Computed values

Ta2W4Mo (space group R-3m, rhombohedral) (under uniaxial strain of +1.2% in the [0001] direction) was studied in PET-OMat-S (machine-learned potential), where its energy relative to the unstrained cell equals 1.794 meV/atom and its uniaxial stress, positive in tension equals 2.842 GPa.
KTlInTiCl6 (space group R3) (-1% biaxial strain in the (11-20) plane) was studied in MACE-MPA-0 (machine-learned potential), where its energy relative to the unstrained cell equals 0.448 meV/atom and its mean in-plane stress, positive in tension equals -0.235 GPa.
ZnV2O6 (space group C2, monoclinic) (under uniaxial strain of -1% in the [100] direction) was studied in PET-OMat-S (machine-learned potential), where its energy relative to the unstrained cell equals 0.268 meV/atom and its uniaxial stress, positive in tension equals -0.464 GPa.
Within HSE06, SrCuMnGe2 (space group I-4m2, tetragonal) (+3% axial strain along [001] at fixed cross-section) (remark: doubtful) is found to have an energy relative to the unstrained cell of 5.860 meV/atom and a uniaxial stress, positive in tension of 3.033 GPa.
Pb5SnSe6 (space group P-3m1, trigonal) (under uniaxial strain of +1% in the [0001] direction) was studied in PBEsol, where its energy relative to the unstrained cell equals 0.426 meV/atom and its uniaxial stress, positive in tension equals 0.505 GPa.
GaAl4N2P3 (space group I-4m2, tetragonal) (under uniaxial strain of -0.5% in the [001] direction) was studied in PBEsol, where its energy relative to the unstrained cell equals 0.089 meV/atom and its uniaxial stress, positive in tension equals -0.357 GPa.
Within HSE06, D019 Ti3Al (biaxially strained by +1% in the (11-20) plane) is found to have an energy relative to the unstrained cell of 1.873 meV/atom and a mean in-plane stress, positive in tension of 1.880 GPa.
CoAl3 (space group P63/mmc) (+1.5% uniaxial strain along [0001]) was studied in PET-OMat-S (machine-learned potential), where its energy relative to the unstrained cell equals 2.136 meV/atom and its uniaxial stress, positive in tension equals 3.163 GPa.
TaRuCo2 (space group P4/mmm, tetragonal) (under uniaxial strain of +1.2% in the [100] direction) was studied in PET-OMAD-S (machine-learned potential), where its energy relative to the unstrained cell equals 1.266 meV/atom and its uniaxial stress, positive in tension equals 2.663 GPa.
zircon-type ScVO4 (space group I41/amd, tetragonal) (under uniaxial strain of -2.4% in the [001] direction) was studied in PET-MAD-S 1.6 (machine-learned potential), where its energy relative to the unstrained cell equals 5.899 meV/atom and its uniaxial stress, positive in tension equals -6.766 GPa.
Zr8Cu2FeNi (space group P422, tetragonal) (applied [001]–[110] shear of +1.8%) was studied in EAM (force field), where its energy relative to the unstrained cell equals 0.941 meV/atom and its shear stress equals 0.925 GPa.
Within PET-OMat-S (machine-learned potential), Mn2AlB2 MAB phase (biaxially strained by +2.4% in the (001) plane, cell otherwise fixed) is found to have an energy relative to the unstrained cell of 15.71 meV/atom and a mean in-plane stress, positive in tension of 10.85 GPa.
Within MACE-MPA-0 (machine-learned potential), NaZrPO5 (space group C2/c) (+3.6% biaxial strain in the (001) plane, other dimensions held) is found to have an energy relative to the unstrained cell of 20.50 meV/atom and a mean in-plane stress, positive in tension of 6.498 GPa.
C4H4GaI3N2 (space group P-1, triclinic) (biaxially strained by -3.6% in the (010) plane, cell otherwise fixed) was studied in rVV10, where its energy relative to the unstrained cell equals 5.364 meV/atom and its mean in-plane stress, positive in tension equals -1.440 GPa.
Within PBEsol, LiAs3O8 (space group C2/m, monoclinic) (biaxially strained by -3% in the (001) plane) (remark: doubtful: two programs disagree under PBEsol) is found to have an energy relative to the unstrained cell of 16.13 meV/atom.
Within PET-OMAD-S (machine-learned potential), V2Re7 (space group P-3m1, trigonal) (biaxially strained by -0.8% in the (0001) plane) is found to have an energy relative to the unstrained cell of 2.916 meV/atom and a mean in-plane stress, positive in tension of -4.127 GPa.
Within PET-OMat-S (machine-learned potential), Sr2MgO2I2 (space group C2/m) (+1% biaxial strain in the (001) plane) is found to have an energy relative to the unstrained cell of 1.277 meV/atom and a mean in-plane stress, positive in tension of 0.795 GPa.
tetragonal CaTiO3 (+1.5% axial strain along [110] at fixed cross-section) was studied in r2SCAN+D3(BJ), where its energy relative to the unstrained cell equals 2.597 meV/atom and its uniaxial stress, positive in tension equals 4.913 GPa.
Within WC, In2Al3PAs4 (space group Imm2) (+1% biaxial strain in the (001) plane) is found to have an energy relative to the unstrained cell of 1.443 meV/atom and a mean in-plane stress, positive in tension of 0.919 GPa.
C6H4Br2O2S (space group Pc, monoclinic) (biaxially strained by -1% in the (001) plane) was studied in PET-MAD-S 1.6+D3(BJ) (machine-learned potential), where its energy relative to the unstrained cell equals 0.172 meV/atom and its mean in-plane stress, positive in tension equals -0.207 GPa.
Ti3Cu4 (space group I4/mmm, tetragonal) (biaxially strained by -2.4% in the (001) plane) was studied in PET-OMat-S (machine-learned potential), where its energy relative to the unstrained cell equals 9.765 meV/atom and its mean in-plane stress, positive in tension equals -4.507 GPa.
NaBa3Ta2O9 (space group P-3m1, trigonal) (applied [1-100]–[11-20] shear of +3.6%) was studied in CHGNet 0.3.0 (machine-learned potential), where its energy relative to the unstrained cell equals 2.450 meV/atom and its shear stress equals 1.436 GPa.
LaY2O4 (space group Cmcm) (-0.75% biaxial strain in the (001) plane) was studied in HISS, where its energy relative to the unstrained cell equals 1.569 meV/atom and its mean in-plane stress, positive in tension equals -2.215 GPa.
Within CHGNet 0.3.0 (machine-learned potential), CaRu2S5O (space group Cm, monoclinic) (+2% axial strain along [100] at fixed cross-section) is found to have an energy relative to the unstrained cell of 2.073 meV/atom and a uniaxial stress, positive in tension of 1.883 GPa.